DFT-PBEsol predicts that the (112̄0) trigonal GaAl₃P₂As₂ surface [P3m1] (7.9-Å-thick slab) has an electron affinity χ of 3.94 eV.

DFT-r2SCAN predicts that the (010) surface of Ca2CrSbO6 [P21/c] (11.0 Å film) has an electron affinity χ of 4.76 eV.

HISS predicts that an ultrathin sheet of rhombohedral La₂SeF₂Cl₂ [R3̄m] (1-layer) has an electron affinity χ of 3.55 eV.

DFT-r2SCAN gives the (110) monoclinic calcium pyrovanadate surface [C2/m] (16.7-Å-thick slab) an electron affinity χ of 3.51 eV.

DFT-HSE06 gives the (001) surface of HfVO4 [P21/c] (4.9 Å film) an electron affinity χ of 4.52 eV.

MS-B86bl predicts that an ultrathin sheet of trigonal Mn₂NiO₈ [P3̄] (3-layer slab) has an electron affinity χ of 6.83 eV.

r2SCAN+D3(BJ) predicts that a sheet of Pt3TeS5 [Cm] (2 layers) (remark: doubtful) has an electron affinity χ of 4.27 eV.

DFT (LDA) gives the (110) wolframite-type scandium niobate surface [P2/c] (7.3-Å-thick slab) an electron affinity χ of 4.18 eV.

HISS gives Co substituting for Ga (6-fold site) in a sheet of Ga2S3 (1 in 16) (remark: doubtful) an electron affinity χ of 4.43 eV.

DFT-PBEsol gives the (010) orthorhombic MgCdZn₃Te₅ surface [Imm2] (8.8-Å-thick slab) an electron affinity χ of 3.53 eV.

HISS gives the (112̄0) trigonal In₃AlAs₄ surface [P3m1] (8.4-Å-thick slab) an electron affinity χ of 3.65 eV.

DFT-r2SCAN gives the (101) tetragonal Zn₂GeTe₄ surface [I4̄2m] (10.6-Å-thick slab) an electron affinity χ of 4.19 eV.